r²SCAN gives tetragonal ZnOs2O6 (zinc osmium oxide) in P4_2/mnm an electron density of states mass of 1.4 m_e, an effective density of conduction states at 300 K of 4.3e+19 per cm³, a distance to the next conduction band of its spin of 0.19 eV, a hole mass of 2.6 m_e, a hole density of states mass of 9.7 m_e and an effective density of valence states at 300 K of 7.6e+20 per cm³.